DFT results

ZrSn3S8 (R-3m) by r²SCAN (remark: doubtful) -> low-frequency dielectric constant 24.4
ZrHf (#8) by PET-MAD-S 1.6 (machine-learned potential) -> bulk modulus B<sub>0</sub> 85 GPa